formula	case	functional	remark	result
Mo/N-terminated β-Mo$_{2}$N(001) with adsorbed Mo(NH$_{2}$)(HF)F$_{3}$	-	rev-vdW-DF2	this method missed its lab check	ΔE$_{form}$ (ref. Mo(s), HF(g), NH$_{3}$(g), H$_{2}$(g)) -5.40 eV
Rh(cod)Cp adsorbed on Rh(111) precovered with 1.3 (Cp) per nm²	1.57 nm² cell, cod: 1,5-cyclooctadiene	optB88-vdW//rev-vdW-DF2	the same calculation in rev-vdW-DF2 missed its lab check on clean surfaces	formation energy (against Rh(cod)Cp(g)) -1.21 eV; E$_{ads}$ − E$_{ads}$(clean surface), positive if weaker 0.30 eV
Al/Ir-terminated IrAl(110) with adsorbed N(CH$_{3}$)$_{2}$	-	rev-vdW-DF2	this method missed its lab check	formation energy (gas-phase references: CH$_{4}$, NH$_{3}$, H$_{2}$) 1.36 eV
Hf(CH3NCH2)(N(CH3)2) adsorbed on Si-terminated HfSi(210) (axes b < c < a)	-	RPBE//rev-vdW-DF2	the same calculation in rev-vdW-DF2 missed its lab check	ΔE$_{form}$ (ref. Hf(s), CH$_{4}$(g), NH$_{3}$(g), H$_{2}$(g)) 3.80 eV
(N$_{2}$)_i in low-density a-InGaZnO$_{4}$ (ρ = 5.53 g cm⁻³)	adjacent to a void, where the charge 0 state is an N$_{2}$ molecule with no metal bound to either N, Fermi energy at the conduction band edge, relative to gaseous N$_{2}$	HISS	a learned potential made the glass; not checked against measurements; without dispersion; one site in one model	formation energy at charge 0 0.06 eV
BOC(CH$_{3}$)(CHC(CH$_{3}$)(O)) surface species on Ru(10$\bar{1}$5)	-	RPBE//rev-vdW-DF2	the same calculation in rev-vdW-DF2 missed its lab check	formation energy relative to BH$_{3}$(g), H$_{2}$O(g), CH$_{4}$(g) and H$_{2}$(g) 3.61 eV
cyclo[CCHCHCHCH] adsorbed on Al/Sc-terminated Al3Sc(111) precovered with 13.8 Al per nm²	1.16 nm² cell	r2SCAN+rVV10//rev-vdW-DF2	the same calculation in rev-vdW-DF2 missed its lab check on clean surfaces	formation energy (reference species: CH$_{4}$(g), H$_{2}$(g)) 6.33 eV; E$_{ads}$ − E$_{ads}$(clean surface), positive if weaker 0.68 eV
BF2 adsorbed on Mo(321) precovered with 23.4 B per nm²	1.11 nm² cell	optB88-vdW//rev-vdW-DF2	the same calculation in rev-vdW-DF2 missed its lab check on clean surfaces; the layer has a lower arrangement that the search missed	formation energy (gas-phase references: HF, BH$_{3}$, H$_{2}$) -3.75 eV; E$_{ads}$ − E$_{ads}$(clean surface), positive if weaker -0.18 eV
carbon adatom on the silicon-terminated NbSi$_{2}$(10$\bar{1}$2) surface	-	rev-vdW-DF2	this method missed its lab check	formation energy (reference species: CH$_{4}$(g), H$_{2}$(g)) 1.77 eV
CHNH2 adsorbed on Si-terminated TaSi2(10-12)	-	r2SCAN+rVV10//rev-vdW-DF2	the same calculation in rev-vdW-DF2 missed its lab check; the surface itself rearranges	formation energy (gas-phase references: CH$_{4}$, NH$_{3}$, H$_{2}$) 0.90 eV
surface-bound CH$_{3}$N on aluminum-terminated Al$_{3}$Ta(110)	-	r2SCAN+rVV10//rev-vdW-DF2	the same calculation in rev-vdW-DF2 missed its lab check	formation energy (gas-phase references: CH$_{4}$, NH$_{3}$, H$_{2}$) 0.13 eV
Ni/Si-terminated NiSi(111) with adsorbed CH$_{2}$C(NH)NH$_{2}$	-	RPBE//rev-vdW-DF2	the same calculation in rev-vdW-DF2 missed its lab check	formation energy (gas-phase references: CH$_{4}$, NH$_{3}$, H$_{2}$) 2.47 eV